First-principles data

With DFT (r2SCAN), we obtain for monoclinic K2Zn3H8 [Pc, #7] a net moment of 0.00 μB/atom.
Calculations on Mg2TiIr2 [I4/mmm] with DFT (r2SCAN) yield a net moment of 0.00 μB/atom.
With DFT (PBEsol), we obtain for triclinic Ni(NO3)2 [P-1, #2] a net moment of 0.00 μB/atom.
With r²SCAN+rVV10, we obtain for orthorhombic Th3Tl5 [Cmcm, #63] a net moment of 0.00 μB/atom.
Calculations on hexagonal YNi48Rh15 [P-6m2, #187] with DFT (r2SCAN) yield a net moment of 0.81 μB/atom.
Calculations on hexagonal Rb2SnSi3O9 [P63/m, #176] with DFT (r2SCAN) yield a net moment of 0.00 μB/atom.
Calculations on Ca2CuAl2Si3 [P3m1] with DFT (PBEsol) yield a net moment of 0.00 μB/atom.
With DFT (r2SCAN), we obtain for orthorhombic Ho2PtGe6 [Cmce, #64] (remark: 4f moments left out) a net moment of 0.00 μB/atom.
Calculations on MoNiP8 [P-31c] with DFT (r2SCAN) yield a net moment of 0.00 μB/atom.
Calculations on orthorhombic Hg3InAs3Se9 [I222, #23] with r²SCAN+rVV10 yield a net moment of 0.00 μB/atom.
Calculations on W2Si [P42/mnm] with DFT (r2SCAN) yield a net moment of 0.00 μB/atom.
Calculations on monoclinic PdTe5 [P2/m, #10] with r²SCAN+rVV10 yield a net moment of 0.00 μB/atom.
Calculations on monoclinic BaTiSiO5 [C2/c, #15] with hybrid DFT (HSE06) yield a net moment of 0.00 μB/atom.
With DFT (r2SCAN), we obtain for Zr3AlC [Pm-3m] a net moment of 0.00 μB/atom.
Calculations on tetragonal Lu5Ge3 [I4/mcm, #140] with DFT (r2SCAN) (remark: the magnetic order is undecided) yield a net moment of 0.15 μB/atom.
Calculations on monoclinic Cs2RbBi2Ta3O12 [Cm, #8] with r²SCAN+rVV10 yield a net moment of 0.00 μB/atom.
With r²SCAN+rVV10, we obtain for InSnAsO6 [P-31c] a net moment of 0.00 μB/atom.
With DFT (r2SCAN), we obtain for tetragonal CuAg5 [P4/nmm, #129] a net moment of 0.00 μB/atom.
Calculations on monoclinic Ag7V8O24 [P2, #3] with DFT (r2SCAN) (remark: the magnetic order is undecided) yield a net moment of 0.03 μB/atom.
Calculations on Y2Ge2Te5 [P-3m1] with r²SCAN+D4 yield a net moment of 0.00 μB/atom.
Calculations on tetragonal WOs5Al7 [I4mm, #107] with DFT (r2SCAN) yield a net moment of 0.00 μB/atom.
With r²SCANh, we obtain for triclinic PdZn15Sn16As8P24 [P1, #1] (remark: the magnetic order is undecided) a net moment of 0.03 μB/atom.
With revTPSS, we obtain for orthorhombic MoReP2 [Pmc21, #26] a net moment of 0.00 μB/atom.
With r²SCAN+rVV10, we obtain for monoclinic RbVN2 [C2/c, #15] a net moment of 0.00 μB/atom.